Computed values

Cd₂SSe₃Zn₂ in Amm2 | RS-DDH | calculated energy gap 1.97 eV
SnGe8Si3 in Pmm2 | HSE06 | calculated energy gap 0.67 eV
RuPt in P4/mmm, on the lattice of FePt | AM05 | calculated energy gap 0.00 eV
aluminum selenide (Al₂Se₅) in I4/m | r2SCANh | calculated energy gap 2.41 eV